Calculated properties

According to PBEsol, perovskite CaTiO₃:Sn (4 Sn_Ti per 8 f.u.) (one quasi-random structure, cell and atomic positions fully optimized) (remark: not checked against measurements) has an energy with respect to 0.5 CaTiO₃ + 0.5 CaSnO₃ in their perovskite phases of 49.1 meV per formula unit.